- marcasite-type ruthenium diphosphide [Pnnm]: rev-vdW-DF2 shortest P-P distance 2.250 Å, shortest P-Ru distance 2.356 Å, shortest Ru-Ru distance 2.897 Å